{"compound": "In2O3 in the amorphous phase", "system": "O atom (neighbours In at 2.00 Å (which has 5 O), In at 2.07 Å (5 O), In at 2.12 Å (5 O)), pristine, quenched model 5, 1 eV broadening, energies calibrated against the measured ZnO peak", "method": "r2SCAN with a full core hole", "remark": "such values missed their lab check; a learned potential made the glass", "onset of the O K-edge absorption (where the cross-section reaches 0.25 Mb) [eV]": 531.26, "centroid of the O K-edge absorption (over 528 to 548 eV) [eV]": 538.39, "peak energy of the O K-edge absorption (1st of 4 peaks) [eV]": 533.0, "peak energy of the O K-edge absorption (2nd of 4 peaks) [eV]": 537.2, "peak energy of the O K-edge absorption (3rd of 4 peaks) [eV]": 540.1, "peak energy of the O K-edge absorption (4th of 4 peaks) [eV]": 545.2}
{"compound": "wurtzite ZnO with Y on 12.5% of the cation sites and compensating vacancies on 6.25% of the cation sites", "system": "stress-free, one quasi-random Zn39Y6O48 cell", "method": "r2SCAN", "remark": "not checked against measurements", "lattice constant a [Å]": 3.261, "lattice constant c [Å]": 5.242}